DFT results

At the r2SCAN level, LaInS2 [R-3m, #166] (P = 0.5 GPa) shows a harmonic average of the effective mass of holes over crystal directions of 0.384 m₀.

At the mTASK level, NaAlS2 [P-3m1] shows a harmonic average of the effective mass of holes over crystal directions of 1.232 m₀.

At the PBEsol level, nickel pyrovanadate (Ni2V2O7) [C2/c, #15] (with the lattice vectors of Zn2V2O7) (remark: doubtful: the gap is so narrow that the bands may be inverted) shows a harmonic average of the effective mass of holes over crystal directions of 2.784 m₀.

According to MGGAC, In8P7As [Fmm2] has a harmonic average of the effective mass of holes over crystal directions of 0.230 m₀.

At the r2SCAN+D3(BJ) level, C10H10O4S2 [P-1, #2] shows a harmonic average of the effective mass of holes over crystal directions of 1.523 m₀.

According to r2SCAN, Ba6Au3Sb2As [C2/c, #15] (remark: doubtful) has a harmonic average of the effective mass of holes over crystal directions of 0.227 m₀.

According to PBEsol, rubidium dichloroiodide (RbICl2) [P63/mmc, #194] has a harmonic average of the effective mass of holes over crystal directions of 2.071 m₀.

According to r2SCAN, chalcopyrite copper aluminum telluride (-0.75% uniaxial strain parallel to [001]) has a harmonic average of the effective mass of holes over crystal directions of 0.317 m₀, an E(ε) − E(0) of 0.235 meV/atom and a σ (uniaxial, tension positive) of -0.186 GPa.